Compound; Space group; System; Method; Calculated direct gap E_g,dir [eV]
Pb2SnTiO6; Pmm2; -; PBEsol; 2.154
spinel Y2CdS4; Fd-3m; +1% biaxial strain in the (001) plane, other dimensions held; HSE06@PBE; 2.136
hexagonal AlGaIn2O6; P-6m2; +2.4% uniaxial strain along [0001]; r2SCAN; 2.682
trigonal Cd2PbSSe2; P-3m1; -; PBE0@PBE; 2.071
calcite-type aluminum orthoborate; R-3c; -; GW (G0W0@PBE); 8.706
trigonal ScGe2SbSe5; P3m1; -; r²SCAN0; 1.685
elpasolite dipotassium sodium hexafluoroaluminate; -; +1.5% biaxial strain in the (111) plane; HSE06@PBE; 8.929
In4TeSe2S; -; sheet; HSE06; 2.422